- near-interface carbon interstitial in SiO2/4H-SiC(11-20), 0.9 Å into the amorphous SiO2 from interface 1, bonded to 1 C + 1 O at charge +2, bonded to 1 O at charge -2: HISS (remark: one site in one model; includes a wider rearrangement of the stack; the defect moves or rebonds away from this site; not converged with the cell's size; its depth differs with its charge; the same calculation in HSE06 missed its lab check) Fermi level above the 4H-SiC VBM at which charge states 0 and -2 have equal formation energy 3.63 eV